Calculated properties

At the LAK on r²SCAN geometries level, an O atom (bonded to 2 In and 1 Zn; 3.81 Å from the defect) at an O vacancy holding one H (charge +1; as H on metal; the missing O was bonded to 2 In and 2 Zn; nearest metals Zn at 1.8 Å, Zn at 2.0 Å, In at 2.3 Å, In at 2.6 Å and Ga at 3.4 Å) in amorphous In-Ga-Zn oxide (In:Ga:Zn = 2:1:1) (remark: such values missed their lab check; a learned potential made the glass) shows a nuclear quadrupole coupling constant C_Q of ¹⁷O of 2.19 MHz.

At the PBE0-D3(BJ)//ωB97X-D3(BJ) level, gaseous VS2 (name: vanadium disulfide) (remark: not checked against measurements) shows a first adiabatic ionization energy (cation relaxes to a rearranged structure) of 7.37 eV, a vertical EA of 2.39 eV and an EA_adiab of 2.69 eV.

According to HSE06, Pb on Hf's site in monoclinic HfO2 (space group P21/c) (in its lowest form at each charge) (remark: not checked against measurements) has a transition level ε(0/2-) measured from the VBM of 3.20 eV, a pressure derivative of the (0/-2) level position above the valence-band maximum of 39 meV/GPa and a pressure derivative of the (0/-2) level depth below the conduction-band minimum of -39 meV/GPa.

At the PBE0-D3(BJ) level, the gas-phase reaction SiH3(NsBu2) + H2O → SiH2(NsBu2)(OH) + H2 shows an absolute wavenumber of the transition state's imaginary normal mode of 1154 cm⁻¹, an interatomic distance between oxygen and hydrogen in the transition state, for the bond that breaks of 1.126 Å, an interatomic distance between silicon and hydrogen in the transition state, for the bond that breaks of 1.765 Å, a d(H-H) of the forming bond in the transition state of 1.133 Å and a length of the incipient Si-O bond at the first-order saddle point of 1.896 Å.

At the transition-state theory on optB88-vdW//r²SCAN+rVV10 level, the reaction Zr(NMe2)4 → C8H23N4Zr* + H* (by C-H scission; Zr(NMe2)4 = tetrakis(dimethylamido)zirconium) at a full inhibitor layer of (dimethylamino)trimethylsilane (bound by SiMe3(NMe2) → SiC5H14N* + ½ H2; 2.0 per nm²) on clean W(110) surface (supercell area 1.48 nm², p_gas = 10 Pa) (remark: not checked against measurements; an unconfirmed saddle; the inhibitors move aside, over an unknown barrier; with estimated vibrations) shows an Arrhenius activation energy of the reaction from the adsorbed state at 250 °C of 0.78 eV, a log10 of the forward rate constant from the adsorbed state (s⁻¹) at 250 °C of 0.4 and a log10 of the reaction probability per surface collision at 250 °C of -11.0.

At the r2SCAN level, a Ga atom (bonded to 4 O; 3.54 Å from the defect) at interstitial H (charge +1; as a hydroxyl; nearest metals Ga at 2.4 Å, Ga at 2.5 Å, Ga at 3.0 Å, Ga at 3.3 Å and Ga at 3.4 Å) in amorphous Ga2O3 (remark: such values missed their lab check; a learned potential made the glass) shows a C_Q (e²qQ/h) of ⁷¹Ga of -18.3 MHz and an asymmetry parameter of the nuclear quadrupole interaction of 0.32.

According to ωB97M-V/SMD//B3LYP-D4, the second transition state in the aqueous cleavage of the Mo-O bond of MoO2(OH)-OMoO2OH (a cluster model of MoO3) by acetic acid (3 further explicit waters, etchant at 1 mol/L, a path on which the metal first binds the new group; at this point: Mo-O forms) has a Wiberg bond order (WBO) of the molybdenum–oxygen bond to the leaving group of 0.55, a net atomic charge of the molybdenum centre from intrinsic atomic orbitals of 1.92 e and an IAO charge q(O) of the leaving atom of -0.80 e.

According to r2SCAN, polar orthorhombic (Pca21) Hf0.5Zr0.5O2 with Y on 12.5% of the cation sites and Ta on 12.5% of the cation sites (unstressed, one Hf12Zr12Y4Ta4O64 SQS, uniform polarization inversion, SA-type oxygen displacement across the cation planes, Pbcm structure on the path) (remark: the same calculation in r2SCAN+rVV10 missed its lab check; real films switch at far lower fields) has a theoretical intrinsic coercivity from the steepest slope of the polarization-reversal path, forward of 16.4 MV/cm and an intrinsic E_c from the steepest slope of the path (backward) of 16.9 MV/cm.

At the r²SCAN-D4//ωB97X-D3(BJ) level, the gas-phase ion-pair formation e⁻ + Mo(NtBu)2(NH2)2 → Mo(NtBu)(NH2)2⁻ + NtBu⁺ (rearranged) + e⁻ (remark: not checked against measurements) shows a thermodynamic energy threshold E_thr at 0 K of 10.17 eV.

According to r²SCAN+rVV10, the ligand transfer F* + AlCl(CH3)2 → Cl* + AlF(CH3)2, which hands Cl to a top Al atom (originally bonded to 3 O and 3 F; already with 2 Cl in place of as many F) on fluorinated α-Al2O3(0001) with 15.3 F/nm² (1.37 nm² supercell) (remark: not checked against measurements; a surface atom is also pulled from its site; the product has a lower form) has a reaction energy ΔE = E(separated products) − E(separated reactants) of 1.83 eV and a reaction energy of the product desorption step of 1.65 eV.

According to PBEsol, the band of the Si-N stretch of NH bonded to Hf and Si (2 modes per cell) at the reacting site after the step N-H* + Hf(NEtMe)4 → N-Hf(NEtMe)3* + HNEtMe on β-Si3N4(0001) with 6.0 NH2 and 6.0 NH per nm² (1.5 nm² cell) (remark: such values missed their lab check in r2SCAN+rVV10; the product may have lower forms) has an intensity-weighted centroid of the harmonic frequencies of 865 cm⁻¹.

According to transition-state theory on HSE06-D3(BJ)//r²SCAN+rVV10, bis(ethylcyclopentadienyl)ruthenium adsorbed on a full inhibitor layer of butanoic acid (bound by nPrCOOH + OH* → C4H7O2* + H2O; 3.4 per nm²) on non-crystalline SiO2 with 4.1 surface OH groups per square nanometer (surface cell area 1.45 nm²) (remark: not checked against measurements; one patch of a glass that a learned potential made; the slab has a lower form; with estimated vibrations) has an Arrhenius desorption activation energy of the intact molecule at 250 °C of 0.79 eV, a base-10 logarithm of the rate constant for desorption of the intact molecule in s⁻¹ at 150 °C of 8.9, a base-10 logarithm of the rate constant for desorption of the intact molecule in s⁻¹ at 250 °C of 10.7 and a base-10 logarithm of the rate constant for desorption of the intact molecule in s⁻¹ at 350 °C of 11.9.